DFT results

Compound, Case, Theory, Remark, Result
bare W(110), "reaction Ru(EtCp)2 → C14H17Ru* + H* (by C-H scission; Ru(EtCp)2 = bis(ethylcyclopentadienyl)ruthenium), 1.13 nm² cell, gas at 10 Pa", transition-state theory on rev-vdW-DF2//r²SCAN+rVV10, this method missed its lab check on sticking probabilities; crowded by its periodic images, log10 of the reverse rate constant in s⁻¹ (250 °C) 4.4; log10 of the reaction probability per collision (250 °C) 0.0
bare Ru(0001), "reaction HfCp(NMe2)3 → C11H22HfN3* + H* (by C-H scission; HfCp(NMe2)3 = (cyclopentadienyl)tris(dimethylamido)hafnium) at a full inhibitor layer of 3-hexyne (bound by hexyne → C6H9* + ½ H2; 3.2 per nm²), 1.57 nm² cell, gas at 10 Pa", transition-state theory on r²SCAN+rVV10, "not checked against measurements; a product has no bond to the surface, and might desorb; with estimated vibrations", log10 of the reverse rate constant in s⁻¹ (250 °C) 7.1